Computed values

crystal & system & method & remark & transition level above valence band of Si (+1/0) [eV] & transition level below conduction band of Si (+1/0) [eV] & transition level above valence band of amorphous SiO2 (+1/0) [eV] & transition level below conduction band of amorphous SiO2 (+1/0) [eV] \\
\hline
trivalent silicon defect bonded to three oxygen atoms near the boundary between nitrided SiO$_{2}$ and (001) silicon & 5.9 Å from interface 1 on the amorphous SiO$_{2}$ side & HSE & one site in one model; this method missed its lab check & 0.18 & 0.95 & 3.96 & 3.51 \\